DFT results

At the PW91 level, cubic perovskite CaNbO3 shows a density of states within about 0.2 eV of the Fermi level of 0.248 states/eV per atom.
According to WC, Hf2CoNi3Si4 in No. 21 (-2.25% biaxial strain parallel to (100)) has a density of states within about 0.2 eV of the Fermi level of 0.590 states/eV per atom, a spin polarisation near the Fermi level of -1.92 % and a largest spin moment on one atom of 0.341 μB.